Q: What does r2SCAN+U give for CuNiPdO4 (Imma)?
A: The closest Cu–O contact distance is 1.89 Å, the closest Pd–O contact distance is 2.00 Å and the closest Ni–O contact distance is 2.03 Å.

Q: What does r2SCAN+rVV10 give for C11H11ClN4O2 (No. 9)?
A: The closest H–N contact distance is 1.02 Å, the closest C–H contact distance is 1.08 Å, the closest C–O contact distance is 1.22 Å, the closest C–N contact distance is 1.30 Å, the C–C nearest-neighbor distance is 1.38 Å and the closest C–Cl contact distance is 1.74 Å.

Q: What does r²SCAN give for Co4IrGa5 (No. 123)?
A: The closest Co–Ga contact distance is 2.47 Å and the closest Ir–Ga contact distance is 2.60 Å.

Q: What does r2SCAN+U give for Pu(SO4)2 (No. 146)?
A: The closest S–O contact distance is 1.42 Å and the closest Pu–O contact distance is 2.22 Å.

Q: What does r²SCAN give for Mn2Fe2IrPtAl2 (No. 115)?
A: The closest Fe–Al contact distance is 2.60 Å, the closest Mn–Fe contact distance is 2.60 Å, the closest Mn–Ir contact distance is 2.60 Å and the closest Pt–Al contact distance is 2.63 Å.

Task: estimate the r²SCAN result for AuSn4Sb (No. 63).
Answer: closest Au–Sn contact distance 2.73 Å, closest Au–Sb contact distance 2.94 Å and Sn–Sn nearest-neighbor distance 2.97 Å

Q: What does r2SCAN+rVV10 give for CeGdGa2I2 (No. 156)?
A: The Ga–Ga nearest-neighbor distance is 2.53 Å, the closest Gd–Ga contact distance is 2.98 Å, the closest Ce–Ga contact distance is 3.04 Å, the closest Gd–I contact distance is 3.16 Å and the closest Ce–I contact distance is 3.24 Å.

Task: estimate the r²SCAN result for EuIr2GeSi (No. 107).
Answer: closest Ir–Si contact distance 2.37 Å, closest Ir–Ge contact distance 2.48 Å and closest Eu–Ge contact distance 3.18 Å